First-principles data

Q: What does HSE06 (partly with r²SCAN force constants) + T-matrix and Boltzmann transport give for the point defect Y_{Si} in diamond cubic Si in Fd-3m (charge state -1, off-center Y, free-carrier scattering neglected, defect concentration 1×10²⁰ cm⁻³) (remark: the same calculation in r2SCAN missed its lab check on dopants that give free carriers; from a small supercell, whose images affect the defect strongly; rough, as an atom is too loosely held to be harmonic)?
A: The lattice thermal conductivity reduction at 300 K is 75 % and the extra thermal resistivity at T = 300 K is 18 m K/kW.

Q: What does HSE06 (partly with r²SCAN force constants) + T-matrix and Boltzmann transport give for N on Ge's site in zinc-blende GeSi in F-43m (ordered model, neutral, 1 unpaired electron, N relaxed off the site, 1e20 defects/cm³) (remark: the same calculation in r2SCAN missed its lab check; leaves out scattering by the defect's spin or reorientation; from a small supercell, whose images affect the defect strongly; the real, disordered material conducts heat much less well)?
A: The lattice thermal conductivity reduction at 300 K is 64 % and the extra thermal resistivity at T = 300 K is 13 m K/kW.

Task: estimate the HSE06 (partly with r²SCAN force constants) + T-matrix and Boltzmann transport result for the point defect Zn_{Al} in cubic AlAs (q = -1, n_def = 1 × 10²⁰ cm⁻³, no scattering by free carriers) (remark: the same calculation in r2SCAN missed its lab check on dopants that give free carriers; the defect's scattering is probably a little low).
Answer: lattice thermal conductivity reduction at 300 K 51 % and extra thermal resistivity at T = 300 K 10 m K/kW

Q: What does r²SCAN + T-matrix and Boltzmann transport give for the point defect As_{N} in w-AlN (q = +1, S = 1/2, no electron-phonon scattering, defect density 1e20 cm⁻³, orientational average) (remark: this method missed its lab check on dopants that give free carriers; the defect's scattering is probably a little low; leaves out scattering by the defect's spin or reorientation)?
A: The lattice thermal conductivity reduction at 300 K is 71 % and the extra thermal resistivity at T = 300 K is 7.1 m K/kW.

Task: estimate the r²SCAN + T-matrix and Boltzmann transport result for F on C's site in 3C-SiC in F-43m (charge +3, no free-carrier scattering, 1e20 defects/cm³) (remark: this method missed its lab check on dopants that give free carriers; the defect's scattering is probably a little low; rough, as a distortion around the defect is nearly unstable).
Answer: lattice thermal conductivity reduction at 300 K 57 % and extra thermal resistivity at T = 300 K 2.6 m K/kW

Q: What does HSE06 (partly with r²SCAN force constants) + T-matrix and Boltzmann transport give for the point defect Cr_{Ga} in zinc-blende GaAs (1 × 10^20 defects per cm^3, each with charge -1 and 4 unpaired electrons, no phonon scattering by free carriers) (remark: the same calculation in r2SCAN missed its lab check on dopants that give free carriers; the defect's scattering is probably a little low; leaves out scattering by the defect's spin or reorientation; rough, as its electronic state depends on the k-points)?
A: The lattice thermal conductivity reduction at 300 K is 60 % and the extra thermal resistivity at T = 300 K is 33 m K/kW.

Q: What does PBEsol (partly with r²SCAN force constants) + T-matrix and Boltzmann transport give for a vacancy on Be's site in wurtzite BeO in P63mc (charge -2, no free-carrier scattering, 1e20 defects/cm³, averaged over directions) (remark: the same calculation in r2SCAN missed its lab check on dopants that give free carriers; the defect's scattering is probably a little low; a lower structure may have been missed; this charge state may not be the stable one)?
A: The lattice thermal conductivity reduction at 300 K is 49 % and the extra thermal resistivity at T = 300 K is 2.6 m K/kW.

Task: estimate the PBEsol (partly with r²SCAN force constants) + T-matrix and Boltzmann transport result for the point defect Mo_{In} in bixbyite In₂O₃ (1 × 10²⁰ cm⁻³ defects in the +3 charge state on C2 indium sites, excluding phonon scattering by free carriers) (remark: the same calculation in r2SCAN missed its lab check on dopants that give free carriers; the defect's scattering is probably a little low).
Answer: lattice thermal conductivity reduction at 300 K 19 % and extra thermal resistivity at T = 300 K 19 m K/kW

Q: What does PBEsol (partly with r²SCAN force constants) + T-matrix and Boltzmann transport give for the point defect Au_{In} in zinc-blende InP in F-43m (charge q = 0, 2S = 2, n_def = 1×10²⁰ cm⁻³) (remark: the same calculation in r2SCAN missed its lab check; leaves out scattering by the defect's spin or reorientation; from a small supercell, whose images affect the defect strongly; sensitive to a small gap between the defect's levels)?
A: The lattice thermal conductivity reduction at 300 K is 73 % and the extra thermal resistivity at T = 300 K is 54 m K/kW.

Q: What does PBEsol (partly with r²SCAN force constants) + T-matrix and Boltzmann transport give for the point defect Fe_{Ga} in wurtzite GaN (isotropic average, defect density 1e20 cm-3, +1 charge state, 4 unpaired spins, electron-phonon scattering not included) (remark: the same calculation in r2SCAN missed its lab check on dopants that give free carriers; the defect's scattering is probably a little low; leaves out scattering by the defect's spin or reorientation; from a small supercell, whose images affect the defect strongly; sensitive to a small gap between the defect's levels)?
A: The lattice thermal conductivity reduction at 300 K is 51 % and the extra thermal resistivity at T = 300 K is 4.6 m K/kW.

Task: estimate the r²SCAN + T-matrix and Boltzmann transport result for the point defect Mg_{In} in zinc-blende InAs in F-43m (q = -1, n_def = 1 × 10²⁰ cm⁻³, no scattering by free carriers) (remark: this method missed its lab check on dopants that give free carriers; the defect's scattering is probably a little low; the change in the bonds probably reaches beyond the atoms calculated; the host's gap nearly or wholly closes in this functional).
Answer: lattice thermal conductivity reduction at 300 K 27 % and extra thermal resistivity at T = 300 K 16 m K/kW

Task: estimate the HSE06 (partly with r²SCAN force constants) + T-matrix and Boltzmann transport result for the point defect In_{Ge} in rutile GeO₂ in P4₂/mnm (q = -1, defect density 1×10²⁰ cm⁻³, without phonon-carrier scattering, orientational average) (remark: the same calculation in r2SCAN missed its lab check on dopants that give free carriers; the defect's scattering is probably a little low).
Answer: lattice thermal conductivity reduction at 300 K 21 % and extra thermal resistivity at T = 300 K 5.0 m K/kW